Calculated properties

Zr$_3$CrN$_4$ (space group Pm$\bar{3}$m) | DFT-PBE (remark: doubtful: it includes the strain energy of another functional's geometry) | formation energy -1.5 eV per atom
CoNiB$_2$ (space group P4/mmm) | DFT-PBE | formation energy 0.0 eV per atom
PbHgSe2 (space group P3m1) | RPBE | formation energy -0.4 eV per atom
tungstenite (WS$_2$) (space group P6$_3$/mmc) | DFT (LDA) | formation energy -1.0 eV per atom [measured: formation enthalpy = -62 kcal/mol (298 K)]
GeWO5 (space group Amm2) | DFT (LDA) (remark: doubtful: it includes the strain energy of another functional's geometry) | formation energy -2.0 eV per atom
Sc$_2$Se$_2$Te, atomically thin sheet | DFT-PBE (remark: doubtful: it includes the strain energy of another functional's geometry) | formation energy -1.5 eV per atom
Ge$_2$SbInS$_5$ (space group P3m1) | rev-vdW-DF2 | formation energy -0.4 eV per atom
Al$_3$Sn (space group I4/mmm) | AM05 (remark: doubtful: it includes the strain energy of another functional's geometry) | formation energy 0.1 eV per atom
Tl$_3$Ga$_3$Se$_5$Te (space group Cm) | PBE+D3(BJ) | formation energy -0.3 eV per atom
ordered Mg$_{0.625}$Cd$_{0.375}$S (space group P$\bar{4}$) | DFT-PBEsol | formation energy -1.1 eV per atom
rock-salt PbSe (space group Fm$\bar{3}$m) | PET-OMAD-S (machine-learned potential) | formation energy -0.5 eV per atom [measured: formation enthalpy = -23.9 kcal/mol (298 K)]
Fe$_2$Co$_2$Pt (space group I4mm) | MACE-MPA-0 (machine-learned potential) (remark: doubtful: it relaxed to a cell whose proportions differ from the given one's by over 8%) | formation energy -0.1 eV per atom
Y2ScInN4 (space group R-3m) | PET-OMat-S (machine-learned potential) | formation energy -1.3 eV per atom
Ag$_2$Cu$_3$InSn$_2$ (space group Pm) | DFT-PBE | formation energy 0.1 eV per atom
Ga$_6$Se$_7$ (space group P2$_1$/m) | DFT (LDA) | formation energy -0.4 eV per atom
ScNbSn4 (space group I422) | PET-OMat-S (machine-learned potential) | formation energy -0.2 eV per atom
ordered Sn$_{0.5}$Si$_{0.5}$S$_2$ (space group F$\bar{4}$3m) | MACE-MPA-0 (machine-learned potential) | formation energy 0.0 eV per atom
Pt$_3$NiSi$_4$ (space group Pm) | PET-OMat-S (machine-learned potential) | formation energy -0.6 eV per atom
Y$_2$Al$_3$BN$_6$ (space group Cm) | DFT-r2SCAN (remark: doubtful: it includes the strain energy of another functional's geometry) | formation energy -1.3 eV per atom
YFeBC (space group P4mm) | DFT-PBEsol | formation energy -0.2 eV per atom
WMoS4 (space group P-3m1) | vdW-DF2 | formation energy -1.1 eV per atom
SrFe2TiO6 (space group R32) | BLYP (remark: not the ground state) | formation energy -2.2 eV per atom
paraelectric LiNbO$_3$ | r²SCAN+rVV10 (remark: doubtful: it includes the strain energy of another functional's geometry) | formation energy -2.7 eV per atom [measured: LiNbO3 (hexagonal, R3c): formation enthalpy = -1365.2 kJ/mol (298 K)]
MgGeSn2O6 (space group R3) | rev-vdW-DF2 | formation energy -1.9 eV per atom